| compound | symmetry | theory | result | lab value |
|---|---|---|---|---|
| spinel Zr3N4 | - | HSE06 | calculated lowest direct bandgap 1.78 eV; calculated SOC-corrected band gap 1.59 eV | Zr3N4 (cubic (c-Zr3N4), I-43d): band gap = 1.6 eV; Zr3N4 (cubic Th3P4 type, I-43d): band gap = 1.6 eV (direct; spectroscopy combined with theory, soft X-ray spectroscopy) |
| Na5P3O10 | C2/c | r2SCAN | conduction-band effective mass 0.54 mₑ | - |
| SrAcGaS4 | P2_1/m, monoclinic | r2SCAN+rVV10 | mean Bader effective charge Q_B of Sr 1.59 e; mean Bader effective charge Q_B of Ga 1.25 e; mean Bader effective charge Q_B of Ac 2.09 e; mean Bader effective charge Q_B of S -1.23 e | - |
| Pt3AuB | C2/m, monoclinic | r2SCAN | plasma energy 5.91 eV; rms band velocity at the Fermi level 8.04 ×10⁵ m/s; ρ·λ 12.0 ×10⁻¹⁶ Ω m²; ħω_p,min 5.28 eV; maximum plasma frequency 6.29 eV; ρλ product along the best axis 10.5 ×10⁻¹⁶ Ω m² | - |
| K2CuGeBr5 | Cmc2_1, orthorhombic | r2SCAN+rVV10 | energy spacing of the two uppermost valence bands 0.00 eV | - |
| CaInVCl6 | P312, trigonal | r2SCAN+U+rVV10 | cell volume per atom 28.6 Å^3/atom | - |
| SrRhZn | P4/nmm | r2SCAN | E_f -0.41 eV/atom | - |
| Rb2Hg2PdCl8 | C2/m, monoclinic | r2SCAN+rVV10 shifted to the HSE06 gap | photon energy at which the direct absorption coefficient reaches 1 μm⁻¹ 4.01 eV; calculated absorption edge offset above E_g 0.72 eV; photon energy at which the direct absorption coefficient reaches 10 μm⁻¹ 4.60 eV; direct contribution to the absorption coefficient at 589 nm 0.00 per μm; ideal solar conversion efficiency of a 0.5 micron thick PV cell without phonon-assisted absorption 1.0 % | - |
| TlAcOBr2 | P4/nmm, tetragonal | HSE06 | calculated electronic band gap 2.76 eV | - |
| Co2SbTe2 | P6_3/mmc, hexagonal | r2SCAN+rVV10 | mean Bader effective charge Q_B of Co -0.05 e; mean Bader effective charge Q_B of Sb 0.23 e; mean Bader effective charge Q_B of Te -0.07 e | - |
| Li3SrVN3 | R-3, rhombohedral | HSE06 | calculated electronic band gap 3.47 eV | - |
| Ti2Cu2Zn | Cmmm, orthorhombic | r2SCAN | worst-axis resistivity scaling figure of merit ρ_0 × λ 24.5 ×10⁻¹⁶ Ω m² | - |
| HfMn4Al | F-43m, cubic | r2SCAN | Mn-site μ_spin magnitude (incl. SOC) 2.66 μB | - |
| Ag2H2P2O7 | Fddd, orthorhombic | r2SCAN | ⟨V_Bader⟩(Ag) 19.1 Å3; ⟨V_Bader⟩(H) 1.1 Å3; ⟨V_Bader⟩(P) 2.9 Å3; ⟨V_Bader⟩(O) 14.7 Å3 | - |
| Ba2CoRuO6 | Cm, monoclinic | HSE06 | calculated lowest direct bandgap 1.76 eV | - |
| HgBr2 | Cmc2_1, orthorhombic | r2SCAN+rVV10 | nearest-neighbour Hg–Br distance 2.50 angstrom | - |